Ba<sub>3</sub>Pd<sub>2</sub>Sb<sub>3</sub> (Cmcm) by r²SCAN+rVV10 -> unscreened Drude plasma energy 1.99 eV, smallest principal value of unscreened ħω_p 0.45 eV, lowest plasmon energy ħω_pl 11.30 eV, α<sub>s</sub> (opaque sample) 60 %, visible light transmission (VLT) through a 10 nm film 35 %, width of the hyperbolic frequency range 0.51 eV
Nb<sub>2</sub>WFe (P4/mmm) by r2SCAN -> incompressibility 197 GPa
Ba<sub>6</sub>P<sub>3</sub>O (Cmc2<sub>1</sub>) by r²SCAN+rVV10 -> oxygen electric field gradient (V<sub>zz</sub>) -0.98 ×10²¹ V/m², asymmetry parameter of the electric field gradient at O 0.02, magnitude of e²qQ/h at the O site 0.604 MHz, highest pure quadrupole resonance frequency of oxygen 0.181 MHz
CaLaAu<sub>4</sub>Zn<sub>2</sub> (P4/mmm) by r2SCAN -> ω<sub>p</sub> 5.36 eV, √⟨v_F²⟩ 6.88 ×10⁵ m/s, bulk resistivity × electron mean free path 13.2 ×10⁻¹⁶ Ω m², minimum plasma frequency 5.33 eV, largest principal plasma frequency 5.41 eV, ρ<sub>0λ</sub> along the best axis 12.5 ×10⁻¹⁶ Ω m²
Cs<sub>2</sub>PoCl<sub>6</sub> (Fm-3m) by r²SCAN+rVV10 -> electron density-of-states effective mass 1.7 mₑ, effective density of states at the conduction band edge at room temperature 5.6e+19 cm^-3, energy of the next conduction band above the lowest one 0.69 eV, hole effective mass m<sub>p</sub>* 2.5 mₑ, effective hole mass for density of states calculations 9.0 mₑ, effective density of states in the valence band at room temperature 6.8e+20 cm^-3
LaAu<sub>2</sub>Zn (Pnma) by r2SCAN -> average net Bader charge per La atom 1.61 e, average net Bader charge per Au atom -0.93 e, average net Bader charge per Zn atom 0.25 e
Mg3Pt4In (I4/mmm) by r2SCAN -> unscreened Drude plasma energy 6.64 eV, smallest principal value of unscreened ħω_p 5.85 eV, lowest plasmon energy ħω_pl 16.32 eV, plasmonic figure of merit −ε′/ε″ at 633 nm 0.38, α<sub>s</sub> (opaque sample) 33 %, visible light transmission (VLT) through a 10 nm film 29 %
Hf4BSe5 (C2/m) by r2SCAN -> average net Bader charge per Hf atom 1.92 e, average net Bader charge per B atom -2.21 e, average net Bader charge per Se atom -1.10 e
C<sub>6</sub>H<sub>8</sub>CuN<sub>10</sub>O<sub>2</sub> (P2<sub>1</sub>/c) by HSE06 -> size of the largest magnetic moment inside any copper atomic sphere 0.76 μ_B
AgRuF7 (P21/c) by r2SCAN -> hole mass along the b-axis 0.85 mₑ, hole effective mass along the c axis 11 mₑ
FeVF<sub>6</sub> (R-3) by r²SCAN+U -> B/G 0.78, longitudinal sound velocity v<sub>L</sub> 4.70 km/s, transverse wave speed c<sub>T</sub> 3.23 km/s, v<sub>m</sub> 3.52 km/s, Debye characteristic temperature 451 K, κ<sub>min</sub> 1.2 W/mK
NaSbBr<sub>2</sub>F<sub>4</sub> (P4<sub>2</sub>/m), 121Sb Mössbauer effect by r2SCAN -> Sb Mössbauer isomer shift with respect to InSb 7.07 mm/s, quadrupole coupling eQV_zz at the Sb site 4.23 mm/s, antimony electric field gradient (V<sub>zz</sub>) -9.65 ×10²¹ V/m², asymmetry parameter of the electric field gradient at Sb 0.03